Computed values

- LaAgGa2 (R-3m): PBEsol elastic constant C13 52.18 GPa, elastic constant C33 85.70 GPa, elastic constant C44 46.43 GPa, Poisson's ratio (Hill average) 0.295, longitudinal speed of sound in a polycrystal 4.059 km/s, transverse speed of sound in a polycrystal 2.188 km/s
- SnGeSiO6 (P312): rigid-ion Morse (force field) (remark: without LO-TO splitting) highest zone-center phonon 912 cm⁻¹